tetragonal RbKH2I4 (space group I422, no. 97), -1.5% uniaxial strain along [100] by PBEsol => energy relative to the unstrained cell 0.419 meV/atom, uniaxial stress, positive in tension -0.230 GPa
rhombohedral Mn4SnSe8 (space group R-3m, no. 166), spins alternating (10-10) planes by HSE06 => calculated band gap 0.00 eV
tetragonal SrLuFe2O5 (space group P4/mmm, no. 123) by PBEsol => net moment 0.72 μB per atom
monoclinic C3H5N5 (space group P21/c, no. 14) by r2SCAN+D4 => calculated band gap 3.87 eV